| crystal | symmetry | case | theory | result |
|---|---|---|---|---|
| CaLa2SbN | P4/mmm | neutral La-on-Ca antisite, 40-atom cell, from the pure elements | rev-vdW-DF2 | formation energy -0.1 eV |
| Pt3SSe3Te2 | Cm, no. 8 | substitutional Sb impurity at the Te site (site 2 of 2), 1 in 12 | rVV10 | mean density of states in a window of roughly ±0.4 eV centred on E_F 0.297 states/eV per atom |